Computed values

Compound, Space group, System, Theory, Result, expt.
BaSnO3, Cmmm, on the lattice of PbSnO3, GW (G0W0@PBE), calculated band gap 1.73 eV, "unstrained BaSnO3 (perovskite, Pm-3m): band gap 3.1 eV"
NaAu₃Se₂, #164, -, DFT (PBE), elastic constant C44 4.86 GPa, -
PbRuAs2, R3m, at 4 GPa, DFT (PBE), volume 25.3 Å³/atom, -
ZrTi3N4, C2/m, -, DFT (PBE), volume 10.3 Å³/atom, -